Simulation summary

transition-state theory on optB88-vdW//r2SCAN+rVV10 (no better than guessing on published processes) predicts that the initial uptake of bis(ethylcyclopentadienyl)ruthenium after the inhibitor acetylacetone (enol) (100 Pa; a full layer wherever it stays) on pristine Co(0001) against a methylated amorphous SiO2 model of SiOCH bearing 2.8 Si-CH3 and 1.4 OH groups per nm² (gas-phase precursor at a pressure of 10 Pa) (remark: r2SCAN+rVV10 missed its lab check on sticking probabilities; first steps on ideal surfaces, not a film's selectivity; one patch of a glass that a learned potential made; the limits are for a further step that takes 1 s or no time; the slab may have a lower form; this approach missed its lab check on selectivity; uptake on Co(0001) may be too high; uptake on SiOCH may be too high) has a lower limit of log10 of the uptake rate on Co(0001) over that on SiOCH (150 °C) of -12.2 and a upper limit of log10 of the uptake rate on Co(0001) over that on SiOCH (150 °C) of -8.5.